First-principles data

Cs₂NaMnH₆ [P3̄m1], +1.5% isotropic strain within the (0001) plane by mBJ -> calculated band gap 2.01 eV
CrMg₆ [Fm3̄m] by LDA (remark: not the ground state) -> electronic DOS in a window of about ±0.2 eV centered on the Fermi energy 0.641 states/eV per atom, maximum atom-resolved spin moment 3.378 μB
CsMnBiCl₆ [P312] by PBEsol -> minimum optical phonon frequency ω_min at the Γ point (imaginary modes negative) 31.09 cm-1
In3GaN3Sb [Amm2] by PBEsol -> bulk modulus B_0 88 GPa